AgSiF6 (P21) / DFT (r2SCAN) / maximum local magnetic moment 0.50 μ_B / magnetization 0.00 T / lowest energy among non-FM spin configurations, referenced to FM -28 meV per magnetic atom